Compound & Space group & Case & Functional & Remark & Result \\
\hline
Ba$_4$TeSeH$_4$ & Cmmm & - & r2SCAN meta-GGA & - & highest zone-center phonon frequency of the computed cell 892.9 cm^-1; alloy formation enthalpy from the I4/mmm parent compounds Ba$_2$TeH$_2$ and Ba$_2$SeH$_2$ 10.94 meV atom⁻¹ \\
Mg$_2$BaSe$_2$S & Imm2 & - & PET-OMat-S (machine-learned potential) & - & highest zone-center phonon frequency of the computed cell 296.1 cm^-1; alloy formation enthalpy from the Immm parent compounds BaMg$_2$S$_3$ and BaMg$_2$Se$_3$ 1.800 meV atom⁻¹ \\
stannite-type SnZnAg$_2$S$_4$ & - & - & GGA-PBEsol & - & highest zone-center phonon frequency of the computed cell 329.4 cm^-1 \\
ordered Sr$_{0.5}$Ca$_{1.5}$CdO$_3$ & C2 & - & r2SCAN meta-GGA & - & highest zone-center phonon frequency of the computed cell 474.4 cm^-1; alloy formation enthalpy from the C2/m parent compounds SrCa$_5$O$_6$ and SrCd$_5$O$_6$ -8.200 meV atom⁻¹ \\
GaAl$_2$AsP$_2$ & I-4m2 & - & HSE06 hybrid DFT & - & highest zone-center phonon frequency of the computed cell 451.6 cm^-1 \\
Sn$_3$InAg$_2$ & Fmm2 & - & GGA-PBEsol & doubtful: the k-mesh, or the interpolation on it, may be too coarse & highest zone-center phonon frequency of the computed cell 160.8 cm^-1 \\
NbBaNO$_2$ & P4mm & - & r2SCAN meta-GGA & - & highest zone-center phonon frequency of the computed cell 927.0 cm^-1 \\
Zn$_3$Pd$_2$NiRh$_3$Al$_3$ & Imm2 & - & MACE-MPA-0 (machine-learned potential) & - & highest zone-center phonon frequency of the computed cell 285.6 cm^-1 \\
RbCsN$_3$I & P42$_1$2 & - & r2SCAN meta-GGA & - & highest zone-center phonon frequency of the computed cell 2100 cm^-1; alloy formation enthalpy from the P4/mbm parent compounds Rb$_2$N$_3$I and Cs$_2$N$_3$I 6.673 meV atom⁻¹ \\
chalcopyrite SnMgP$_2$ & - & - & HSE06 hybrid DFT & - & highest zone-center phonon frequency of the computed cell 367.4 cm^-1 \\
NiMg$_2$O$_3$ & Immm & uniaxial [100] strain of -1.5% & HSE06 hybrid DFT & - & highest zone-center phonon frequency of the computed cell 586.7 cm^-1; largest atomic spin magnetic moment 1.716 μB; strain-induced change in total energy 2.095 meV atom⁻¹; tension-positive uniaxial stress -4.918 GPa \\
Ga$_2$Sr$_3$As$_4$ & C2/c & - & r2SCAN meta-GGA & - & highest zone-center phonon frequency of the computed cell 238.0 cm^-1 \\
ordered HgAs$_{1.25}$P$_{0.75}$ & P1 & - & r2SCAN meta-GGA & - & highest zone-center phonon frequency of the computed cell 365.6 cm^-1; alloy formation enthalpy from the Pna21 parent compounds HgP$_2$ and HgAs$_2$ 25.72 meV atom⁻¹ \\
ordered Hg$_{0.25}$Zn$_{0.75}$Te$_{0.5}$S$_{0.5}$ & Cm & - & GGA-PBEsol & - & highest zone-center phonon frequency of the computed cell 258.6 cm^-1; alloy formation enthalpy from the Cm parent compounds HgZn$_3$S$_4$ and HgZn$_3$Te$_4$ 68.20 meV atom⁻¹ \\
Tl$_2$SBr$_3$Cl$_3$ & Fmm2 & - & DFT-LDA & - & highest zone-center phonon frequency of the computed cell 335.1 cm^-1 \\
PbGe5 & Cm & - & MACE-MPA-0 (machine-learned potential) & - & highest zone-center phonon frequency of the computed cell 248.3 cm^-1 \\
ordered Cd$_{0.25}$Hg$_{0.75}$Te & I-42m & - & r2SCAN meta-GGA & - & highest zone-center phonon frequency of the computed cell 146.5 cm^-1 \\
CdCs$_2$SeS & Ima2 & - & HSE06 hybrid DFT & - & highest zone-center phonon frequency of the computed cell 244.5 cm^-1; alloy formation enthalpy from the Ibam parent compounds Cs$_2$CdS$_2$ and Cs$_2$CdSe$_2$ 3.011 meV atom⁻¹ \\
ZrMn4Cu & F-43m & - & GGA-PBEsol & - & highest zone-center phonon frequency of the computed cell 311.2 cm^-1; isotropic Poisson ratio (VRH) 0.341; longitudinal sound speed in the polycrystalline material 6.291 km/s; transverse wave speed c$_T$ in a polycrystalline solid 3.092 km/s; Debye temperature from elastic wave velocities 446.0 K \\
NbTiO$_4$ & Cmmm & - & SevenNet-0 (machine-learned potential) & - & highest zone-center phonon frequency of the computed cell 626.6 cm^-1 \\
ordered MgTe$_{0.75}$Se$_{0.25}$ & Pmm2 & - & r2SCAN meta-GGA & - & highest zone-center phonon frequency of the computed cell 293.2 cm^-1 \\
wurtzite-stannite Cu2CdGeS4 & Pmn21 & - & PET-OMat-S (machine-learned potential) & - & highest zone-center phonon frequency of the computed cell 366.0 cm^-1 \\
ordered HgTe$_{0.5}$Se$_{0.5}$ & Pmn2$_1$ & - & r2SCAN+D3(BJ) & - & highest zone-center phonon frequency of the computed cell 175.7 cm^-1; alloy formation enthalpy from the Pnma parent compounds HgSe and HgTe 11.39 meV atom⁻¹ \\
W$_2$S$_5$O & C2/m & - & r2SCAN meta-GGA & - & highest zone-center phonon frequency of the computed cell 703.1 cm^-1 \\